Computed values

CuScBiCrO6 [Cm, #8] was studied in r2SCAN (remark: doubtful: the cell and its end members may not have kept one structure), where its mixing energy relative to CuBi2CrO6 and CuSc2CrO6 in the C2/m structure equals 18.83 meV per atom.